| formula | space group | theory | atomic volume [Å3/atom] |
|---|---|---|---|
| tetragonal Ag15GaIn4 | P4/mmm, tetragonal | r2SCAN meta-GGA | 18.1 |
| tetragonal MnMoTiV | P4mm, tetragonal | r2SCAN meta-GGA | 14.7 |